{"formula": "Nb3Re", "sg": "P4/mmm", "xc": "r2SCAN", "electron-phonon resistivity at 300 K [μΩ·cm]": 6.2}
{"formula": "TiSiS", "sg": "P4/nmm", "xc": "r2SCAN", "electron-phonon resistivity at 300 K [μΩ·cm]": 29.7}